Calculated properties

According to GGA-PBEsol, a N-on-O substitution (N_{O}) (4-fold site) in Al1 O3 Rh1 (P63/mmc, No. 194) (16.7% N) has an a-axis lattice constant of 3.110 Å, a c of 11.86 Å, an average of the 4 shortest interatomic distances from the doping site of 2.013 Å and a lattice volume change on a per-atom basis of 0.552 %.